r²SCAN+rVV10 run on Fm-3m ThN(100) on Pnma SrSnO3(010) (remark: this method failed a lab check: work of separation) finished: work of separation W_sep = 2.93 J/m²
r²SCAN+rVV10 run on Fm-3m KCl(100) on Pnma Cs2S(001) finished: work of separation W_sep = 0.271 J/m², smallest cross-interface atomic separation = 3.19 Å, interface dipole barrier = 0.482 eV
r²SCAN+rVV10 run on body-centered tetragonal In(110) on a cubic LaMg2(100) substrate, lattice match 4 finished: work of separation W_sep = 2.39 J/m², smallest cross-interface atomic separation = 2.91 Å, contact potential difference Φ(film) − Φ(substrate) = 1.24 eV
r²SCAN+rVV10 run on A15 Nb3Te(111) on a hexagonal Cr2AlC(0001) substrate finished: work of separation W_sep = 4.33 J/m², smallest cross-interface atomic separation = 2.52 Å, contact potential difference Φ(film) − Φ(substrate) = -1.10 eV